[DFT (PBE)] MgZnO2 (magnesium zinc oxide) (No. 166), (11-20) surface, 6.1 Å film: ionization potential (IP) = 4.95 eV
[PBE+D3(BJ)] Janus SnSSe, free-standing 2D crystal, 4 layers (remark: doubtful): ionization potential (IP) = 5.50 eV
[DFT (PBEsol)] Sn2GeSeTe2 (No. 156), (11-20) surface, 8.7 Å film: ionization potential (IP) = 4.77 eV
[rVV10] SnGeBi4S8 (No. 12), free-standing 2D crystal, 1 layer: ionization potential (IP) = 6.13 eV
[DFT-LDA] 4H-cadmium iodide, free-standing 2D crystal, 1 layer: ionization potential (IP) = 6.36 eV
[optB88-vdW] Cd2SnO4 (Pbam), (010) surface, 10.1 Å film: ionization potential (IP) = 6.16 eV
[PBE+D3(BJ)] MnBi2Te4 (manganese bismuth telluride) (No. 166), free-standing 2D crystal, 1 layer (remark: not the ground state): ionization potential (IP) = 4.66 eV
[DFT (PBEsol)] SiCO4 (C2221), (110) surface, 13.3 Å film: ionization potential (IP) = 8.58 eV